3C-SiC (F-43m) with Bi on 3.7% of the C sites (1.8×10²¹ cm⁻³), periodic array of neutral dopants, at the undoped r2SCAN lattice, site symmetry -43m by r²SCAN (remark: not checked against measurements) → mean nearest-neighbor distance of Bi 2.318 Å, displacement of Bi from the lattice site 0.00 Å, mean nearest-neighbor distance of the replaced atom in the undoped host 1.887 Å
Ge (Fd-3m) with Bi on 0.781% of the Ge sites (3.4×10²⁰ cm⁻³), periodic array of neutral dopants, at the undoped r2SCAN lattice, site symmetry -43m by r²SCAN (remark: not checked against measurements) → mean nearest-neighbor distance of Bi 2.690 Å, displacement of Bi from the lattice site 0.00 Å, mean nearest-neighbor distance of the replaced atom in the undoped host 2.458 Å
Si3Ge (P-4m2) with Bi on 12.5% of the Ge sites (1.5×10²¹ cm⁻³), ordered alloy, periodic array of neutral dopants, at the undoped r2SCAN lattice, site symmetry -42m by r²SCAN (remark: not checked against measurements) → mean nearest-neighbor distance of Bi 2.632 Å, displacement of Bi from the lattice site 0.00 Å, mean nearest-neighbor distance of the replaced atom in the undoped host 2.396 Å
F-43m 3C-SiC with 0.926% Bi occupancy of the C site (4.5×10²⁰ cm⁻³), r2SCAN cell size and shape kept as before doping, periodically spaced neutral dopants, local point group -43m by r²SCAN (remark: not checked against measurements) → mean nearest-neighbor distance of Bi 2.350 Å, displacement of Bi from the lattice site 0.00 Å, mean nearest-neighbor distance of the replaced atom in the undoped host 1.887 Å
heavily doped Si (Fd-3m) with Bi substituting for 0.781% of the host atoms (3.9×10²⁰ cm⁻³), r2SCAN cell size and shape kept as before doping, periodically spaced neutral dopants, local point group -43m by r²SCAN (remark: not checked against measurements) → mean nearest-neighbor distance of Bi 2.624 Å, displacement of Bi from the lattice site 0.00 Å, mean nearest-neighbor distance of the replaced atom in the undoped host 2.357 Å
Ge-site-doped SiGe (F-43m) with 3.7×10²⁰ Bi atoms per cm³ (1.56% of that sublattice), ordered alloy, periodic neutral dopants on -43m-symmetry sites, pristine r2SCAN cell by r²SCAN (remark: not checked against measurements) → mean nearest-neighbor distance of Bi 2.635 Å, displacement of Bi from the lattice site 0.00 Å, mean nearest-neighbor distance of the replaced atom in the undoped host 2.402 Å
heavily bismuth-doped InAs (F-43m, 1.1×10²¹ dopant atoms/cm³ on 6.25% of the arsenic sites), uncharged dopants in a regular array, lattice held at its r2SCAN+rVV10 size and shape before doping, -43m symmetry at the dopant by r²SCAN (remark: not checked against measurements) → mean nearest-neighbor distance of Bi 2.817 Å, displacement of Bi from the lattice site 0.00 Å, mean nearest-neighbor distance of the replaced atom in the undoped host 2.634 Å
SiGe (F-43m) with Bi on 6.25% of the Ge sites (1.5×10²¹ cm⁻³), ordered alloy, periodic array of neutral dopants, at the undoped r2SCAN lattice, site symmetry -43m by r²SCAN (remark: not checked against measurements) → mean nearest-neighbor distance of Bi 2.637 Å, displacement of Bi from the lattice site 0.00 Å, mean nearest-neighbor distance of the replaced atom in the undoped host 2.402 Å
4H polytype of SiC (P6₃mc) with bismuth substituted for 6.25% of its silicon atoms (3.0×10²¹ dopants per cm³), periodic array of neutral dopants, site beside 4 C (quasi-cubic), at the undoped r2SCAN lattice, site symmetry 3m by r²SCAN (remark: not checked against measurements; another form is close in energy, and other methods may prefer it) → mean nearest-neighbor distance of Bi 2.133 Å, shortest nearest-neighbor distance of Bi 2.125 Å, longest nearest-neighbor distance of Bi 2.159 Å, displacement of Bi from the lattice site 0.05 Å, mean nearest-neighbor distance of the replaced atom in the undoped host 1.885 Å, mean linear lattice strain if the cell were freed 1.501 %
P-site-doped InP (F-43m) with 3.1×10²⁰ Bi atoms per cm³ (1.56% of that sublattice), uncharged dopants in a regular array, lattice held at its r2SCAN+rVV10 size and shape before doping, -43m symmetry at the dopant by r²SCAN (remark: not checked against measurements) → mean nearest-neighbor distance of Bi 2.785 Å, displacement of Bi from the lattice site 0.00 Å, mean nearest-neighbor distance of the replaced atom in the undoped host 2.549 Å